Simulation summary

With r2SCAN, we obtain for CaPd5As2 (Immm) a density of 8.51 g/cm³, an energy above competing phases of 34 meV/atom and a states at Fermi level of 0.65 per eV per atom.